Computed values

At the HSE06 with r²SCAN's spin-orbit shift level, a vertical W₀.₇₅Mo₀.₂₅Te₂/MoSTe heterostructure of monolayers shows a calculated energy gap of MoSTe of 1.490 eV and a calculated energy gap of W0.75Mo0.25Te2 of 1.223 eV.

At the HSE06 with r²SCAN's spin-orbit shift level, GeSe on ZrNI shows a calculated energy gap of ZrNI of 1.168 eV and a calculated energy gap of GeSe of 1.819 eV.

At the HSE06 with r²SCAN's spin-orbit shift level, Mo0.75W0.25Se2 on WSTe shows a calculated energy gap of WSTe of 1.649 eV and a calculated energy gap of Mo₀.₇₅W₀.₂₅Se₂ of 1.776 eV.

According to HSE06 with r²SCAN's spin-orbit shift, arsenene on MgAl2Se4 has a calculated energy gap of MgAl₂Se₄ of 2.101 eV and a calculated energy gap of arsenene of 2.117 eV.

At the HSE06 with r²SCAN's spin-orbit shift level, PbFI on MoSSe shows a calculated energy gap of MoSSe of 1.938 eV and a calculated energy gap of PbFI of 2.774 eV.

According to HSE06 with r²SCAN's spin-orbit shift, a vertical MoTeS/CdI₂ heterostructure of monolayers has a calculated energy gap of CdI₂ of 3.116 eV and a calculated energy gap of MoTeS of 1.490 eV.

According to HSE06 with r²SCAN's spin-orbit shift, a vertical WTe₂/HfSe₂ heterostructure of monolayers (remark: unreliable, as it has next to no gap) has a calculated energy gap of HfSe₂ of 1.132 eV and a calculated energy gap of WTe₂ of 1.139 eV.

At the HSE06 with r²SCAN's spin-orbit shift level, a vertical ZrSe₂/W₀.₂₅Mo₀.₇₅Te₂ heterostructure of monolayers (remark: unreliable, as it has next to no gap) shows a calculated energy gap of W0.25Mo0.75Te2 of 1.328 eV and a calculated energy gap of ZrSe₂ of 1.075 eV.

According to HSE06 with r²SCAN's spin-orbit shift, a vertical HfNI/PtSTe heterostructure of monolayers has a calculated energy gap of PtSTe of 1.230 eV and a calculated energy gap of HfNI of 1.367 eV.

At the HSE06 with r²SCAN's spin-orbit shift level, HfSe3 on phosphorene shows a calculated energy gap of phosphorene of 1.554 eV and a calculated energy gap of HfSe₃ of 1.053 eV.

According to HSE06 with r²SCAN's spin-orbit shift, MoTeS on MoSi2N4 has a calculated energy gap of MoSi₂N₄ of 2.396 eV and a calculated energy gap of MoTeS of 1.490 eV.

At the HSE06 with r²SCAN's spin-orbit shift level, a vertical SnSe₂/SnS₂ heterostructure of monolayers shows a calculated energy gap of SnS₂ of 2.457 eV and a calculated energy gap of SnSe₂ of 1.452 eV.